* K3NbO(AsO4)2 (Pnma): r2SCANh high-frequency dielectric constant ε$_{∞}$ 2.81, minimum optical phonon frequency at q = 0 13 cm-1, highest phonon frequency at Γ with the non-analytical term correction 998 cm-1
* cubic BaTiO3 (Pm-3m): r2SCAN0 high-frequency dielectric constant ε$_{∞}$ 5.11, minimum optical phonon frequency at q = 0 -237 cm-1, highest phonon frequency at Γ with the non-analytical term correction 694 cm-1 [observed: BaTiO3 (P4mm): electronic permittivity = 5.4]
* pyrochlore yttrium dititanate (Fd-3m, #227): hybrid DFT (HSE06) high-frequency dielectric constant ε$_{∞}$ 4.85, minimum optical phonon frequency at q = 0 33 cm-1, highest phonon frequency at Γ with the non-analytical term correction 801 cm-1
* TlFeMo2O8 (P-3): HSE06, on the structure from r2SCAN+U high-frequency dielectric constant ε$_{∞}$ 3.65
* thallium gallium ditelluride (I4/mcm, #140): DFT (r2SCAN) high-frequency dielectric constant ε$_{∞}$ 11.10, minimum optical phonon frequency at q = 0 17 cm-1, highest phonon frequency at Γ with the non-analytical term correction 225 cm-1, largest principal static dielectric constant 66.9
* yttrium chromate(VI) (Fddd, #70): r2SCAN+U high-frequency dielectric constant ε$_{∞}$ 3.74, minimum optical phonon frequency at q = 0 40 cm-1, highest phonon frequency at Γ with the non-analytical term correction 1041 cm-1, largest principal refractive index 2.00, mean wavenumber of the polar vibrational modes 194 cm-1
* AuAlSiO$_{4}$ (R3c, #161): DFT (r2SCAN) high-frequency dielectric constant ε$_{∞}$ 2.53, minimum optical phonon frequency at q = 0 33 cm-1, highest phonon frequency at Γ with the non-analytical term correction 1130 cm-1, mean wavenumber of the polar vibrational modes 138 cm-1
* tetragonal TlInTe2 (I4/mcm): DFT (r2SCAN) high-frequency dielectric constant ε$_{∞}$ 10.58, minimum optical phonon frequency at q = 0 15 cm-1, highest phonon frequency at Γ with the non-analytical term correction 186 cm-1
* SrAl2O4 (P21): r2SCAN0 high-frequency dielectric constant ε$_{∞}$ 2.60, minimum optical phonon frequency at q = 0 72 cm-1, highest phonon frequency at Γ with the non-analytical term correction 964 cm-1
* Sn2MoO6 (P42/mnm): HSEsol high-frequency dielectric constant ε$_{∞}$ 4.71, minimum optical phonon frequency at q = 0 56 cm-1, highest phonon frequency at Γ with the non-analytical term correction 790 cm-1
* Sr$_{2}$CaBN$_{3}$ (P4/mmm, #123): DFT (r2SCAN) high-frequency dielectric constant ε$_{∞}$ 5.04, minimum optical phonon frequency at q = 0 56 cm-1, highest phonon frequency at Γ with the non-analytical term correction 1753 cm-1, lowest polar phonon frequency 56 cm-1
* ordered Cd$_{0.75}$Zn$_{0.25}$Te (P-43m, #215): HSEsol high-frequency dielectric constant ε$_{∞}$ 7.30, minimum optical phonon frequency at q = 0 39 cm-1, highest phonon frequency at Γ with the non-analytical term correction 184 cm-1
* orthorhombic barium indium oxide: r2SCANh high-frequency dielectric constant ε$_{∞}$ 3.91, minimum optical phonon frequency at q = 0 81 cm-1, highest phonon frequency at Γ with the non-analytical term correction 657 cm-1
* Mg4HgS5 (Cmc21): r2SCANh high-frequency dielectric constant ε$_{∞}$ 4.24, minimum optical phonon frequency at q = 0 39 cm-1, highest phonon frequency at Γ with the non-analytical term correction 421 cm-1
* BaSr3Ti4O12 (P4/mmm): r2SCANh high-frequency dielectric constant ε$_{∞}$ 5.31, minimum optical phonon frequency at q = 0 -133 cm-1, highest phonon frequency at Γ with the non-analytical term correction 795 cm-1
* Ca2Ta2O7 (C2/m): DFT (r2SCAN) high-frequency dielectric constant ε$_{∞}$ 3.20, minimum optical phonon frequency at q = 0 70 cm-1, highest phonon frequency at Γ with the non-analytical term correction 950 cm-1
* MgS2O7 (P-1): hybrid DFT (HSE06) high-frequency dielectric constant ε$_{∞}$ 2.16, minimum optical phonon frequency at q = 0 62 cm-1, highest phonon frequency at Γ with the non-analytical term correction 1409 cm-1
* Mg2HgTe3 (Cc): DFT (r2SCAN) high-frequency dielectric constant ε$_{∞}$ 6.59
* Na3InO3 (P-1): DFT (r2SCAN) high-frequency dielectric constant ε$_{∞}$ 3.07, minimum optical phonon frequency at q = 0 78 cm-1, highest phonon frequency at Γ with the non-analytical term correction 638 cm-1, lowest polar phonon frequency 89 cm-1, static birefringence 0.88
* Fe$_{9}$Ga$_{2}$O$_{12}$ (P-1, #2): HSE06, on the structure from r2SCAN+U high-frequency dielectric constant ε$_{∞}$ 4.72
* perovskite LuGaO$_{3}$: r2SCANh high-frequency dielectric constant ε$_{∞}$ 4.03, minimum optical phonon frequency at q = 0 80 cm-1, highest phonon frequency at Γ with the non-analytical term correction 690 cm-1
* chalcopyrite BeSnAs$_{2}$: DFT (r2SCAN) high-frequency dielectric constant ε$_{∞}$ 11.46, minimum optical phonon frequency at q = 0 84 cm-1, highest phonon frequency at Γ with the non-analytical term correction 526 cm-1, mean wavenumber of the polar vibrational modes 177 cm-1
* BiAl(BO3)2 (#148): DFT (r2SCAN) high-frequency dielectric constant ε$_{∞}$ 3.91, minimum optical phonon frequency at q = 0 120 cm-1, highest phonon frequency at Γ with the non-analytical term correction 1387 cm-1
* DyAlO3 (Pnma): PBE0 high-frequency dielectric constant ε$_{∞}$ 3.72, minimum optical phonon frequency at q = 0 100 cm-1, highest phonon frequency at Γ with the non-analytical term correction 765 cm-1
* YAl$_{3}$N$_{4}$ (Cm, #8): r2SCANh high-frequency dielectric constant ε$_{∞}$ 4.81, minimum optical phonon frequency at q = 0 147 cm-1, highest phonon frequency at Γ with the non-analytical term correction 852 cm-1
* Zn$_{2}$TaN$_{3}$ (Cmc2$_{1}$, #36): hybrid DFT (HSE06) high-frequency dielectric constant ε$_{∞}$ 5.84, minimum optical phonon frequency at q = 0 100 cm-1, highest phonon frequency at Γ with the non-analytical term correction 868 cm-1
* Mg$_{5}$VO$_{6}$ (C2/m, #12): HSE06, on the structure from r2SCAN+U high-frequency dielectric constant ε$_{∞}$ 3.25
* 3R-silver indium oxide: r2SCANh high-frequency dielectric constant ε$_{∞}$ 4.74, minimum optical phonon frequency at q = 0 81 cm-1, highest phonon frequency at Γ with the non-analytical term correction 655 cm-1
* Hf$_{3}$GeO$_{8}$ (I-42m, #121): DFT (r2SCAN) high-frequency dielectric constant ε$_{∞}$ 4.52, minimum optical phonon frequency at q = 0 89 cm-1, highest phonon frequency at Γ with the non-analytical term correction 795 cm-1
* stannite Cu2ZnGeS4 (I-42m): hybrid DFT (HSE06) high-frequency dielectric constant ε$_{∞}$ 6.46, minimum optical phonon frequency at q = 0 82 cm-1, highest phonon frequency at Γ with the non-analytical term correction 405 cm-1 [observed: Cu2ZnGeS4 (phase not stated): electronic permittivity = 6.3 (Sellmeier extrapolation to infinite wavelength, spectroscopic ellipsometry)]
* strontium pyroantimonate (Imma, #74): hybrid DFT (HSE06) high-frequency dielectric constant ε$_{∞}$ 3.51, minimum optical phonon frequency at q = 0 57 cm-1, highest phonon frequency at Γ with the non-analytical term correction 793 cm-1
* Ga2SiTe (I-42d): HSE06+D3 high-frequency dielectric constant ε$_{∞}$ 11.28, minimum optical phonon frequency at q = 0 61 cm-1, highest phonon frequency at Γ with the non-analytical term correction 433 cm-1